Calculated properties

r2SCAN+rVV10 run on parallel WSi2N4 bilayer sliding from AbBcBbA BcCaCcB to AbBcBbA CaAbAaC stacking, biaxial strain of +2%, stacking sequence read from the bottom up, capital letters denote anions (remark: this method missed its lab check) finished: shear DW width (FK model) = 6.78 nm